When Ir2FeGa (No. 139) is calculated with r²SCAN, the site moments (Ir) is 0.60 μB and the site moments (Fe) is 3.41 μB.